{"formula": "trigonal Na5Li", "sg": "P-3m1, #164", "xc": "PET-MAD-S 1.6 (machine-learned potential)", "K_0 [GPa]": 9}
{"formula": "tetragonal CeCu2Ge2(100) slab", "sg": "I4/mmm, #139", "case": "4.2 Å thick film", "xc": "DFT-PBEsol", "near-Fermi-level density of states (DOS, window half-width ≈ 0.2 eV) [states/eV per atom]": 1.864, "near-E_F spin polarization [%]": 79.94, "maximum site-projected spin moment [μB]": 0.798}